Calculated properties

anti-NiAs-type NNb was studied in DFT-PBEsol, where its density of states within about 0.2 eV of the Fermi level equals 0.200 states/eV per atom and its mean Fermi velocity equals 4.800 10⁵ m/s.
MoS4Ta [P-6m2] (lattice parameters set to MoReS4 values) was studied in DFT-PBE, where its density of states within about 0.2 eV of the Fermi level equals 0.389 states/eV per atom.
Within DFT (LDA), Pt5SiZn [P4/mmm] (remark: doubtful) is found to have a density of states within about 0.2 eV of the Fermi level of 0.619 states/eV per atom.
Within DFT-PBEsol, PbRuS4 [Cmmm] is found to have a density of states within about 0.2 eV of the Fermi level of 1.012 states/eV per atom.
Within DFT (LDA), As3In4N [R3m] is found to have a density of states within about 0.2 eV of the Fermi level of 0.103 states/eV per atom.
Within DFT-PBE, ordered Sn0.25Si0.75 [P3m1] (lattice parameters set to GeSi3 values) is found to have a density of states within about 0.2 eV of the Fermi level of 0.098 states/eV per atom.
Within RPBE, NiSi2 [Fm-3m] (+1.2% uniaxial strain along [001]) is found to have a density of states within about 0.2 eV of the Fermi level of 0.308 states/eV per atom, a mean Fermi velocity of 6.874 10⁵ m/s, an energy relative to the unstrained cell of 0.421 meV/atom and a uniaxial stress, positive in tension of 0.672 GPa.
S4TiV [P-3m1] (-2.4% biaxial (0001) strain at constant perpendicular cell length) was studied in PBE+D3(BJ), where its density of states within about 0.2 eV of the Fermi level equals 0.480 states/eV per atom, its spin polarisation near the Fermi level equals 5.74 %, its largest spin moment on one atom equals 0.405 μB and its mean in-plane stress, positive in tension equals -4.435 GPa.